Simulation summary

Q: What does PW6B95-D3(BJ)//ωB97X-D3(BJ) give for the reactant complex of the gas-phase insertion NbF5 + SiF2 → Nb(SiF3)F4 (singlet) (remark: not checked against measurements)?
A: The relative enthalpy at 298 K (vs. separated reactants) is -50.5 kJ/mol.

Task: estimate the PBE0-D3(BJ)//ωB97X-D3(BJ) result for the gas-phase DEA channel IrCl(PF3)2 + e⁻ → IrCl(PF3) + PF3⁻ (remark: not checked against measurements; includes a large, rough spin-orbit shift).
Answer: thermodynamic threshold energy at 0 K 2.83 eV

Q: What does HSE06 hybrid DFT give for a vacant O site with NH introduced, near the interface of amorphous SiO2 on amorphous InGaZnO4 (1.3 Å into the amorphous InGaZnO4 from interface 1) (remark: one site in one model; the passivant doesn't stay bonded at the defect; includes a wider rearrangement of the stack; this method missed its lab check)?
A: The (+3/0) charge transition level above the a-InGaZnO4 VBM is 1.20 eV.

Task: estimate the HSE06 ΔSCF on r²SCAN+rVV10 geometries result for a Zr atom (bonded to 4 Cl, and to 2 N of the surface) of intact adsorbed ZrCl4 on dimerized Si(100) (2×1) fully covered by NH2/H pairs, one per dimer, with the NH2 groups in line along one side of the row (coverage 0.85 per nm²) (remark: not checked against measurements; less sure, as electrons probably drifted into a level that the hole pulls down; less sure for a transition metal in a compound).
Answer: Zr 3d5/2 binding energy shift relative to Zr bonded to 4 Cl in gas-phase ZrCl4 -3.06 eV

Q: What does transition-state theory on ωB97M-V//r²SCAN+rVV10 give for the reaction OH* + Hacac → acac* + H2O (Hacac = acetylacetone (enol)) on a-SiO2 (4.1 OH/nm²) (1.45 nm² cell, gas at 10 Pa) (remark: r2SCAN+rVV10 missed its lab check on sticking probabilities; a higher saddle may lie on the way; one patch of a glass that a learned potential made; the slab has a lower form)?
A: The log10 of the site-normalized net reaction rate in s⁻¹ at 150 °C, with competing channels neglected is -6.1, the log10 of the site-normalized net reaction rate in s⁻¹ at 250 °C, with competing channels neglected is -5.4, the log10 of the site-normalized net reaction rate in s⁻¹ at 350 °C, with competing channels neglected is -4.8 and the log10 of the site-normalized net reaction rate in s⁻¹ at 450 °C, with competing channels neglected is -4.4.

Q: What does transition-state theory on rev-vdW-DF2//r²SCAN+rVV10 give for the reaction [C6H5N]H* + Ru(EtCp)2 → [C6H5N]Ru(EtCp)* + EtCpH (Ru(EtCp)2 = bis(ethylcyclopentadienyl)ruthenium) at a full inhibitor layer of aniline (bound by aniline → C6H6N* + ½ H2; 2.0 per nm²) on bare Co(0001) (1.47 nm² cell, gas at 10 Pa) (remark: not checked against measurements; with estimated vibrations)?
A: The decadic logarithm of the rate coefficient in s⁻¹ for reaction out of the adsorbed state at 250 °C is -9.7.

Q: What does scalar-relativistic PBE0 give for the Br–Ru pair (neutral atoms, isolated) (lowest electronic state found, classical scattering by the repulsive part of the potential, by centre-of-mass energy) (remark: not checked against measurements)?
A: The cross section for momentum transfer at an energy of 100 eV is 4.55 Å², the cross section for momentum transfer at an energy of 300 eV is 2.95 Å², the cross section for momentum transfer at an energy of 1000 eV is 1.61 Å² and the cross section for momentum transfer at an energy of 3000 eV is 0.843 Å².

Task: estimate the DFT (PBEsol) result for the Σ43 (556)[1-10] symmetric tilt grain boundary in bcc Mo (remark: the same calculation in r2SCAN missed its lab check).
Answer: GBE (grain boundary energy) 2.018 J m-2

Q: What does r2SCAN meta-GGA give for an O vacancy in orthorhombic hafnium oxide [Pca21] (on the O site with 4 Hf neighbours at a mean 2.18 Å, net spin 0 μB at charge 0 and 1 μB at charge -1) (remark: this method missed its lab check)?
A: The (0/−) level relative to the valence band maximum is 4.47 eV and the (0/−) level's depth below the conduction band minimum is 0.47 eV.

Task: estimate the RPBE//r²SCAN+rVV10 result for the removal of one surface atom as CuF2(g) on bare Cu(110) following fluorine adsorption, 16.7 × 10¹⁴ cm⁻² F added (0.72 nm² cell) (remark: not checked against measurements; a rebuilt layer, which a real surface needn't reach; an upper bound).
Answer: lowest-energy removal cost among the sites examined, any ligands taken off the surface 1.63 eV

Task: estimate the HSE06 on r²SCAN geometries result for a Zn atom (neighbours O at 1.90, 1.96, 1.98, 2.11 and 2.30 Å; nearest metal Ga at 2.70 Å; 5.19 Å from the defect) at an O vacancy (charge +1; the missing O was bonded to 1 In, 1 Ga and 1 Zn; nearest metals Ga at 1.7 Å, In at 2.0 Å, Zn at 2.5 Å, Ga at 3.2 Å and Ga at 3.5 Å) in amorphous InGaZnO_x (In/Ga/Zn molar ratio 1/4/1) (remark: not checked against measurements; a learned potential made the glass; the isotropic part lacks core polarization; this form is never the stable one in HSE06).
Answer: a_iso(⁶⁷Zn) 8.2 MHz, ⁶⁷Zn hyperfine tensor eigenvalue closest to zero 7.4 MHz, principal ⁶⁷Zn HFCC (middle in magnitude) 7.6 MHz and ⁶⁷Zn hyperfine tensor eigenvalue of greatest magnitude 9.5 MHz

Q: What does LAK on r²SCAN geometries give for an O atom (of a hydroxyl; neighbours In at 2.19 Å (which has 6 O), In at 2.19 Å (7 O), In at 2.40 Å (6 O); H at 0.971 Å; 0.97 Å from the defect) at interstitial H (charge -1; as a hydroxyl; nearest metals Ga at 2.4 Å, In at 2.4 Å, Zn at 2.6 Å, In at 2.8 Å and In at 3.1 Å) in amorphous InGaZnO_x (In/Ga/Zn molar ratio 10/1/1) (remark: such values missed their lab check; a learned potential made the glass; metals trap two of the electrons, and in HSE06 such forms are almost never as stable as charge +1; includes a lasting rearrangement of the glass)?
A: The ¹⁷O NMR quadrupolar coupling parameter C_Q is -6.68 MHz and the asymmetry parameter η of the electric field gradient tensor is 0.15.

Task: estimate the LAK + Boltzmann transport with a constant mean free path result for orthorhombic Sc3P2 [Pnma] (r2SCAN structure, axes b < a < c) (remark: not checked against measurements).
Answer: orbital MR (B ⊥ I, Bλ = 100 T nm, three-axis average) 1.2 %, orbital MR (B ⊥ I, Bλ = 1000 T nm, three-axis average) 44 %, ordinary (orbital) longitudinal magnetoresistance averaged over three axes at a field–mean-free-path product of 100 T nm 0.48 % and ordinary (orbital) longitudinal magnetoresistance averaged over three axes at a field–mean-free-path product of 1000 T nm 15 %

Task: estimate the DD-PBE0 on HSE06 geometries result for N at the O position in rock-salt magnesium oxide (charge +2, spin 1/2, about C2v symmetry, nucleus: N with 1 O at 1.46 Å and 4 Mg at 1.98 to 2.33 Å, part of the defect and with the most spin) (remark: this charge is never the stable one).
Answer: isotropic ¹⁴N hfcc 25.6 MHz, b(¹⁴N) in A∥ = a + 2b 38.9 MHz, CQ(¹⁴N) -8.98 MHz and spin density integrated over the atom's Voronoi cell 0.746 electrons

Task: estimate the r²SCAN+rVV10 + harmonic transition-state theory on rescaled rev-vdW-DF2 geometries and vibrations result for outward diffusion of H at the Ru(0001) surface (the most weakly bound atom of an adsorbed layer of 15.7 H atoms/nm² (9 per cell), with the others left on the surface, from its most stable site up to 2.15 Å deep to that on the surface, no tunneling) (remark: not checked against measurements).
Answer: lg(k/s⁻¹) at 200 °C 12.0, lg(k/s⁻¹) at 300 °C 12.2 and lg(k/s⁻¹) at 400 °C 12.3

Q: What does RPBE on rescaled r²SCAN geometries give for a free-standing 0.94 nm thick (111) film of cubic scandium trialuminide [Pm-3m] (4 atomic layers) (remark: this method missed its lab check on elements' work functions)?
A: The WF is 4.18 eV.